First-principles data

ScAlP [P4/nmm] | r2SCAN+rVV10 | volume 18 Å³/atom
Ba3Sb2O8 [R-3m] | hybrid DFT (HSE06) | volume 18 Å³/atom
CsCuF4 [C2/c] | r2SCAN+U | net magnetic moment 0.0 μB/atom
SrMgGe2 [Pnma] | DFT (r2SCAN) | formation energy -0.5 eV/atom
Ta2RuAu [Pmmm], treated as non-magnetic | DFT (r2SCAN) | formation energy -0.2 eV/atom
clinoenstatite (MgSiO3) [P21/c], (120)-oriented surface | r2SCAN+rVV10 | surface energy 1.5 J/m2
Sn2MoO4 [P42/m] | HSE06+D3 | theoretical band gap 1.2 eV
Rb3YNb2O8 [P-3m1] | hybrid DFT (HSE06) | theoretical least direct gap 6.02 eV
Ni3AuH [Pm-3m] | DFT (r2SCAN) | bulk modulus 193 GPa
Mn2Pd3S6 [P-3m1] | DFT (r2SCAN) | shear modulus 25 GPa | Young's modulus 65 GPa
BaU2O6 [Pnma] | r2SCAN+U | formation energy -3.5 eV/atom
BaCoInO4 [P-1] | r2SCAN+U | density 6.61 g/cm³ | energy above competing phases 94 meV/atom
MgAuInS2 [P4mm] | r2SCAN+rVV10 | formation energy -0.8 eV/atom
Cr2Co4P3 [P-6] | DFT (r2SCAN) | volume 11 Å³/atom
Sr2SbF [P42/mmc] | DFT (r2SCAN) | theoretical band gap 0.9 eV
Pd3Hg5Te [Ima2] | r2SCAN+rVV10 | bulk modulus 90 GPa
GaNbWO6 [P-421m] | DFT (r2SCAN) | net magnetic moment 0.0 μB/atom
FeRu4Al3 [P4/mmm] | DFT (r2SCAN) | theoretical band gap 0.0 eV
CuGa2RhS5 [Cmc21] | r2SCAN+rVV10 | density 4.58 g/cm³ | energy above competing phases 15 meV/atom | cohesive energy 4.20 eV/atom
LiBeTiF7 [R3] | a learned potential, Reuss's bound at 300 K, on a structure that the potential relaxed and DFT didn't | Reuss bulk modulus at 300 K by a learned potential 11.5 GPa
Nb3Mo2C [P21/m], treated as non-magnetic | DFT (r2SCAN) | formation energy -0.2 eV/atom
CuZrSbO5 [Cc] | r2SCAN+rVV10 | density 6.46 g/cm³ | energy above competing phases 84 meV/atom | cohesive energy 5.54 eV/atom | states at Fermi level 0.14 per eV per atom
cubic Be3N2 | diffusion Monte Carlo on cohesion (with LDA's fixed nodes, against r2SCAN) | correction by diffusion Monte Carlo to the cohesive energy -0.24 eV per atom
MnCo7Al6 [R-3] | DFT (r2SCAN) | largest atomic moment 3.26 μB | magnetisation 0.38 T | size of the spin polarisation at Fermi level 43 % | lead of parallel spins over the best other order 12 meV per magnetic atom
Mn2TiO6 [Pnc2] | r2SCAN+U | formation energy -2.3 eV/atom
BaV13O18 [R-3], (3-1-21) surface | DFT (r2SCAN) | surface energy 1.6 J/m2
CeThO4 [P4/mmm] | hybrid DFT (HSE06) | theoretical least direct gap 3.37 eV
Cs9In5Si7O26 [P1] | r2SCANh | formation energy -2.4 eV/atom
Mg3NiO4 [Pm-3m] | r2SCAN+U | density 4.38 g/cm³ | energy above competing phases -5 meV/atom
YIn2N3 [P63/mcm] | DFT (r2SCAN) | volume 17 Å³/atom
Ga2Se [R-3] | r2SCAN+rVV10 | net magnetic moment 0.0 μB/atom
Na2MgMoO4 [Pmn21] | DFT (r2SCAN) | formation energy -2.1 eV/atom